{"compound": "germanium (100) surface in the 2×1 reconstruction with one bromine atom at each end of every dimer", "system": "etch step (*Ge)2(*GeBr)GeBr + Br2(g) → (*Ge)2GeBr2 + *GeBr2 (Br2 breaking the Ge-Ge dimer bond), 1.28 nm² cell", "method": "r2SCAN+rVV10", "remark": "this method missed its lab check on barriers; a lower path may exist", "activation barrier (from the adsorbed state) [eV]": 0.61, "transition-state energy (relative to the separated reactants) [eV]": 0.35, "reverse barrier [eV]": 0.85, "overall barrier (largest rise from any state to a later one) [eV]": 0.61}
{"compound": "bare Mo(110) slab", "system": "surface Mo atom (bonded to 10 Mo, and to 3 O of the adsorbate; 0.1 Å below the adsorbate-free surface's top heavy atom) beside intact adsorbed RuO4, coverage 0.89 per nm²", "method": "RPBE ΔSCF on r2SCAN+rVV10 geometries", "remark": "its lab check passed, but had no case like this; partly dissociated, with a bond stretched by over 18%; at best metastable, as a reacted form is lower", "core-level Mo 3d5/2 binding energy (from the Fermi level, calibrated to one measured line) [eV]": 228.14, "core-level Mo 3d5/2 binding-energy shift (relative to the substrate's own line) [eV]": 0.24}
{"compound": "V_O + 2 H near the a-Al₂O₃/a-InGa₃Zn₂O₈ interface", "system": "1.2 Å into the amorphous Al2O3 from interface 1", "method": "HISS", "remark": "one site in one model; the glass itself may hold the carrier; the passivant doesn't stay bonded at the defect; includes a wider rearrangement of the stack; its depth differs with its charge; the same calculation in HSE06 missed its lab check", "transition level above valence band of amorphous InGa3Zn2O8 (+4/+2) [eV]": 3.12}
{"compound": "SiCl₄ on Co(0001) with every fcc hollow filled by H", "system": "coverage 1.19 per nm², intact", "method": "vdW-DF2", "remark": "not checked against measurements", "adsorption energy (negative if bound) [eV]": -0.38}
{"compound": "gaseous RhH(CO)2", "system": "name: dicarbonylhydridorhodium", "method": "ωB97M-V//ωB97X-D3(BJ)", "share of the extra electron's orbital in the relaxed anion that lies outside the free atoms' occupied shells [%]": 12, "root-mean-square radius of the extra electron's orbital in the relaxed anion [Å]": 1.9}
{"compound": "elementary step Rh(CH₃CH(CH₂)CH₃)Cl₂* → RhCl₂* + CH₃CH(CH₂)CH₃* over Al–Rh-terminated RhAl(110)", "method": "RPBE//rev-vdW-DF2", "activation barrier from the adsorbed reactant [eV]": 1.11}
{"compound": "TiAl₃", "space_group": "I4/mmm", "system": "Hᵢ migration, at the highest saddle for diffusion in three dimensions, H next to 3 Al", "method": "r2SCAN meta-GGA", "Bader charge of H [e]": -1.07, "Bader volume of H [Å³]": 7.5}
{"compound": "gaseous FeF2(CO)2⁺", "system": "sextet, cation of: dicarbonyldifluoroiron", "method": "PBE0-D3(BJ)//ωB97X-D3(BJ)", "remark": "a ground state's spin is unsure", "electronic energy of the quartet relative to the sextet [eV]": 0.04}
{"compound": "amorphous InGaO_x (In/Ga = 3/1)", "system": "O atom (bonded to 2 In and 1 Ga; to 3 In and 1 Ga without the defect; 1.93 Å from the defect) at an O vacancy (charge +2; the missing O was bonded to 3 In and 1 Ga; nearest metals Ga at 1.9 Å, In at 2.3 Å, In at 2.5 Å, In at 2.5 Å and In at 3.4 Å)", "method": "LAK on r2SCAN geometries", "remark": "such values missed their lab check; a learned potential made the glass; includes a lasting rearrangement of the glass", "quadrupole coupling C_Q of ¹⁷O [MHz]": -3.83}
{"compound": "SO₂ on clean TiN(100)", "system": "coverage 0.86 per nm², intact", "method": "vdW-DF2", "remark": "the same calculation in r2SCAN+rVV10 missed its lab check", "adsorption energy (negative if bound) [eV]": -2.55}
{"compound": "θ-Al₂O₃", "space_group": "C2/m", "system": "Va_Al–Hᵢ, in its lowest form at each charge", "method": "r2SCAN meta-GGA", "remark": "the supercell may bias an open shell's anisotropy; not checked against measurements", "slope of the formation energy with tensile biaxial strain in the (001) plane (charge -1, Fermi level at the valence band top) [meV/%]": 181, "slope of the formation energy with tensile strain under uniaxial stress along [100] (charge -1, Fermi level at the valence band top) [meV/%]": 16}
{"compound": "Si₀.₅Ge₀.₅(100)-(2×1) with one F per dimer atom", "system": "etch step (*Si)2(*SiF)GeF + H(g) → (*Si)2GeHF + *SiF• (H• breaking the Ge-Si dimer bond, from the Ge side), at a site where one Ge atom starts bonded to F at 1.74, Si at 2.40, Si at 2.41, Si at 2.46 Å, 1.22 nm² cell", "method": "HSE06-D3(BJ)//r2SCAN+rVV10 with a ωB97M-V cluster correction", "remark": "not checked against measurements; one random arrangement of the alloy", "reaction energy (from the separated reactants to the product) [eV]": -1.35}
{"compound": "clean (100) surface of TiC", "system": "(dimethylamino)trimethylsilane adsorbed, 1.21 nm² cell, gas at 10 Pa", "method": "transition-state theory on rev-vdW-DF2//r2SCAN+rVV10", "remark": "not checked against measurements", "log10 of the equilibrium fractional coverage by the intact molecule, ignoring reactions (250 °C)": -6.6}
{"compound": "alpha-quartz SiO₂", "system": "F_O–Mg_Si, charge 0, spin 1/2, about C1 symmetry, nucleus: Mg with 3 O at 1.82 to 1.99 Å and 1 F at 1.95 Å, part of the defect, 1.99 Å from the atom with the most spin", "method": "DD-PBE0 on HSE06 geometries", "remark": "HSE06, which gave the structure, may spread the hole too far", "quadrupole coupling eQVzz/h of ²⁵Mg [MHz]": -24.9, "net spin on the atom (in its Voronoi cell) [electrons]": -0.003}
{"compound": "bare W(110)", "system": "reaction [C5H7O2]* + HfCp2Me2 → Me* + [C5H7O2]Hf(C5H5)2Me* (HfCp2Me2 = bis(cyclopentadienyl)dimethylhafnium) at a full inhibitor layer of acetylacetone (enol) (bound by Hacac → C5H7O2* + ½ H2; 2.7 per nm²), 1.48 nm² cell", "method": "optB88-vdW//r2SCAN+rVV10", "remark": "not checked against measurements", "reaction energy (from the separated reactants to the adsorbed products) [eV]": 0.03}
{"compound": "amorphous oxide with a metal composition of In:Ga:Zn = 4:2:3", "system": "Ga atom (bonded to 4 O at 1.81 to 1.87 Å) (the lower in coupling of 2 such), defect-free, quenched sample 1", "method": "r2SCAN meta-GGA", "remark": "such values missed their lab check; a learned potential made the glass; the sign means little, as η is near 1", "quadrupole coupling C_Q of ⁷¹Ga [MHz]": 12.7, "field-gradient asymmetry η": 1}
{"compound": "hydrogen transfer from SiHCl₂* to the Sc/Si-terminated ScSi(010) surface (c < a < b axis convention) to give SiCl₂* and H*", "method": "harmonic transition-state theory on RPBE//rev-vdW-DF2", "remark": "the path may rise further; only an estimate, as no saddle converged; a reactant or product has no intact minimum; further bonds break past the saddle", "log10 of the backward rate constant in s⁻¹ (300 °C, per site at unit coverages)": 7.9}
{"compound": "Si(001)/SiO₂/HfO₂ structure with lanthanum incorporated in the gate dielectric", "system": "Si dangling bond (backed by two Si and one O) (charge -1; 0.2 Å into the Si from the Si/SiO2 interface at the channel's upper face; nearest its centre are Si at 0.0 Å, O at 1.7 Å and Si at 2.4 Å) in a stack", "method": "PBEsol on HSE06 geometries", "remark": "atoms' shifts narrowly missed their lab check; one small model of the interface", "initial-state Si 2p binding-energy shift caused by the defect (one atom 4.1 Å from the defect's centre, the lower in value of 2 sorts there) [eV]": -0.29, "initial-state Si 2p binding-energy shift caused by the defect (one atom 4.1 Å from the defect's centre, the higher in value of 2 sorts there) [eV]": -0.10}
{"compound": "SiO2 on Si(001) under 1.5% biaxial compression", "system": "Si dangling bond (backed by three Si, a centre of the Pb family) near the interface, 0.9 Å into the Si from interface 1", "method": "HSE06 hybrid DFT", "remark": "one site in one model; this method failed its lab check", "vertical level above valence band of Si (charge 0 to -1) [eV]": 1.13, "relaxation energy after the vertical transition (charge 0 to -1) [eV]": 0.41, "vertical level above valence band of Si (charge -1 to 0) [eV]": 0.28, "relaxation energy after the vertical transition (charge -1 to 0) [eV]": 0.44, "mass-weighted displacement ΔQ between the charge states (0/-1) [amu^½ Å]": 3.1}
{"compound": "baddeleyite-type HfO₂", "system": "Au_Hf defect, charge 0, spin 1/2, about C1 symmetry", "method": "r2SCAN on HSE06 geometries", "remark": "this charge is never the stable one", "net spin on all the Au atoms [electrons]": 0.01, "net spin on all the Hf atoms [electrons]": -0.03, "net spin on all the O atoms [electrons]": 1.01}
{"compound": "rutile GeO2", "space_group": "P42/mnm", "system": "Pb on Ge's site, in the growth that favours it most, with chemical potentials relative to the elements of -1.68 eV for Pb and -3.25 eV for Ge", "method": "r2SCAN with HSE06 band edges", "remark": "not checked against measurements", "formation energy with Fermi level at valence band top (charge 0) [eV]": 2.50, "formation energy with Fermi level in mid gap [eV]": 2.50}
{"compound": "an O vacancy with added H near the interface of amorphous Al2O3 on amorphous InGaZn4O7", "system": "0.1 Å into the amorphous Al2O3 from interface 1", "method": "r2SCAN meta-GGA", "remark": "one site in one model; a nearby site is lower; a lower state of another sort isn't counted; a lower structure may be missing; not checked against measurements", "binding energy (positive if bound) relative to interstitial H 4.5 Å into the amorphous Al2O3 (Fermi level at the CBM of amorphous InGaZn4O7) [eV]": -0.58}
{"compound": "wurtzite AlN", "system": "Ge_Al–O_N, in its lowest form at each charge", "method": "DD-r2SCAN", "remark": "the pair may not be bound; its two charges lie on unlike sites or axes; not checked against measurements", "transition level above valence band (+2/0) [eV]": 3.63, "pressure coefficient of the transition level's height above the valence band (+2/0) [meV/GPa]": 15, "pressure coefficient of the transition level's depth below the conduction band (+2/0) [meV/GPa]": 29}
{"compound": "gaseous OsMe", "system": "name: methylosmium", "method": "r2SCAN-D4//ωB97X-D3(BJ)", "remark": "not checked against measurements; a ground state's spin is unsure", "adiabatic electron affinity [eV]": 1.08, "anion vertical detachment energy [eV]": 1.12}
{"compound": "amorphous InGaZnO₄ (a-InGaZnO₄)", "system": "In atom (bonded to 5 O; 3.89 Å from the defect) at an O vacancy holding two H (charge +2; as one H on metal and a hydroxyl; the missing O was bonded to 1 Ga and 3 Zn; nearest metals Zn at 1.8 Å, Zn at 1.9 Å, Zn at 2.7 Å, Ga at 3.1 Å and In at 3.4 Å)", "method": "HSE06 on r2SCAN geometries", "remark": "such values missed their lab check, which had only other elements; a learned potential made the glass", "quadrupole coupling C_Q of ¹¹⁵In [MHz]": 265}
{"compound": "gas-phase dissociative ionization e⁻ + TaCl2(OMe) → TaCl(OMe) + Cl⁺ + 2 e⁻", "method": "CCSD(T)//ωB97X-D3(BJ)", "remark": "not checked against measurements; a ground state's spin is unsure", "thermochemical threshold energy at 0 K [eV]": 17.59}
{"compound": "tetragonal P42/nmc Hf₀.₅Zr₀.₅O₂ with Si substituting 6.25% of the cations", "system": "clamped to the polar phase's (001) plane at 0% biaxial strain, in its own lowest orientation, one quasi-random Hf15Zr15Si2O64 cell", "method": "r2SCAN+rVV10", "remark": "this method missed its lab check; the tetragonal cell is distorted, and is tetragonal only on average; linear only in small fields", "mean static permittivity (at fixed strain)": 30.6, "static permittivity normal to the film (at fixed strain, with its fourfold axis in the film's plane)": 34.8, "lowest principal static permittivity (at fixed strain)": 19.0, "middle principal static permittivity (at fixed strain)": 31.1, "highest principal static permittivity (at fixed strain)": 41.8}
{"compound": "gas-phase reaction Mo(NEtMe)4 → Mo(NHMe)(NEtMe)3 + C2H4", "method": "ωB97M(2)//PBE0-D3(BJ)", "remark": "not checked against measurements", "reaction enthalpy at 298 K [kJ/mol]": 92.2}
{"compound": "ZrSiO₄", "space_group": "I4₁/amd", "system": "P_Zr defect", "method": "HSE06 hybrid DFT", "remark": "a charge may not be stable; the carriers may be the host's own; the host's gap may be too narrow; this method missed its lab check", "transition level above valence band (-1/-2) [eV]": 6.16, "transition level below conduction band (-1/-2) [eV]": 0.29, "transition level above valence band (-2/-3) [eV]": 6.22, "transition level below conduction band (-2/-3) [eV]": 0.23}
{"compound": "gaseous CH2OH", "system": "name: hydroxymethyl radical", "method": "B2GP-PLYP-D3(BJ)//ωB97X-D3(BJ)", "remark": "the ion is at best metastable", "adiabatic electron affinity [eV]": -0.32}
{"compound": "bilayer of H-WSTe (Te-W-S from the bottom) on MoSe2 in AbA BcB stacking", "system": "sites lettered from the bottom, anions in capitals, strained to a common lattice", "method": "rev-vdW-DF2", "remark": "not checked against measurements", "valence band maximum relative to the vacuum above [eV]": -6.013, "conduction band minimum relative to the vacuum above [eV]": -5.398}
{"compound": "SrRu2P2", "space_group": "I4/mmm", "system": "r2SCAN structure", "method": "PBEsol + Boltzmann transport with a constant mean free path", "remark": "the same calculation in r2SCAN missed its lab check", "ordinary weak-field Hall coefficient at 295 K (negative if electron-like) (field along a) [×10⁻¹⁰ m³/C]": 4.24, "ordinary weak-field Hall coefficient at 295 K (negative if electron-like) (field along c) [×10⁻¹⁰ m³/C]": -4.04, "ordinary weak-field Hall coefficient at 295 K (negative if electron-like) (averaged over directions) [×10⁻¹⁰ m³/C]": 1.48}